Al4Ga3InSb8 (C2) | PET-OMAD-S (machine-learned potential) | transverse elastic wave velocity in the polycrystal: 2.350 km/s | Debye temperature from elastic constants: 251.7 K
KAgReBrCl5 (P1) | MACE-MPA-0 (machine-learned potential) | transverse elastic wave velocity in the polycrystal: 0.889 km/s | Debye temperature from elastic constants: 94.72 K
NaScAsPO7 (P1) | MACE-MPA-0 (machine-learned potential) | transverse elastic wave velocity in the polycrystal: 3.752 km/s | Debye temperature from elastic constants: 531.7 K
ZnIn2Se2S2 (Cmm2) | PET-OMat-S (machine-learned potential) | transverse elastic wave velocity in the polycrystal: 2.083 km/s | Debye temperature from elastic constants: 231.4 K
Ag3NaFr4S4 (C2/m) | PBEsol | transverse elastic wave velocity in the polycrystal: 1.036 km/s | Debye temperature from elastic constants: 106.7 K
Ni5Fe (P4/mmm) | r2SCAN | transverse elastic wave velocity in the polycrystal: 3.342 km/s | Debye temperature from elastic constants: 503.6 K
PuTa2Rh9 (P-3m1) | PET-OMat-S (machine-learned potential) | transverse elastic wave velocity in the polycrystal: 3.046 km/s | Debye temperature from elastic constants: 408.5 K
CuSrBaAsO (Pm) | r2SCAN | transverse elastic wave velocity in the polycrystal: 2.454 km/s | Debye temperature from elastic constants: 286.1 K
Ru2Co5 (R-3m) | PBEsol | transverse elastic wave velocity in the polycrystal: 3.532 km/s | Debye temperature from elastic constants: 520.0 K
Y4BSe2S (Cmmm) | PBEsol | transverse elastic wave velocity in the polycrystal: 3.208 km/s | Debye temperature from elastic constants: 380.4 K
In8Au4Ti3Zr (I4/mmm) | SevenNet-0 (machine-learned potential) | transverse elastic wave velocity in the polycrystal: 1.139 km/s | Debye temperature from elastic constants: 141.4 K
Pt4SrBa3Te4 (C2/m) | PET-MAD-S 1.6+D3(BJ) (machine-learned potential) | transverse elastic wave velocity in the polycrystal: 1.821 km/s | Debye temperature from elastic constants: 199.3 K
Al3NiLuLa2Ge2 (Amm2) | PET-OMat-S (machine-learned potential) | transverse elastic wave velocity in the polycrystal: 2.382 km/s | Debye temperature from elastic constants: 286.6 K
Ba3Mg6Pt3AgAu2 (Fmm2) | MACE-MPA-0 (machine-learned potential) | transverse elastic wave velocity in the polycrystal: 1.654 km/s | Debye temperature from elastic constants: 188.8 K
Pt5PdFe2 (I4/mmm) | EAM (force field) (remark: not the ground state) | transverse elastic wave velocity in the polycrystal: 2.074 km/s | Debye temperature from elastic constants: 289.6 K
Cu6Pd2Au3Pt (I4mm) | PET-OMat-S (machine-learned potential) | transverse elastic wave velocity in the polycrystal: 1.785 km/s | Debye temperature from elastic constants: 247.2 K
AlIn5AsP5 (R3) | PET-OMAD-S (machine-learned potential) | transverse elastic wave velocity in the polycrystal: 2.552 km/s | Debye temperature from elastic constants: 290.4 K
WNb2SiGe (Pmc21) | r2SCAN | transverse elastic wave velocity in the polycrystal: 3.462 km/s | Debye temperature from elastic constants: 457.6 K
CsKLiSb (P21/m) | PET-MAD-S 1.6 (machine-learned potential) | transverse elastic wave velocity in the polycrystal: 1.493 km/s | Debye temperature from elastic constants: 146.2 K
Mn2LiNa3Br4Cl4 (Pm) | MACE-MPA-0 (machine-learned potential) | transverse elastic wave velocity in the polycrystal: 1.722 km/s | Debye temperature from elastic constants: 191.6 K
RbK3ZnP2 (R3m) | PET-MAD-S 1.6 (machine-learned potential) | transverse elastic wave velocity in the polycrystal: 1.869 km/s | Debye temperature from elastic constants: 190.0 K
Cd4ZnSeS4 (P1) | Stillinger-Weber (force field) | transverse elastic wave velocity in the polycrystal: 2.803 km/s | Debye temperature from elastic constants: 319.5 K
VNb2TaZr2N2 (I4mm) | SevenNet-l3i5 (machine-learned potential) | transverse elastic wave velocity in the polycrystal: 2.677 km/s | Debye temperature from elastic constants: 362.8 K
NbTaCd2O7 (Cm) | SevenNet-0 (machine-learned potential) | transverse elastic wave velocity in the polycrystal: 1.989 km/s | Debye temperature from elastic constants: 264.0 K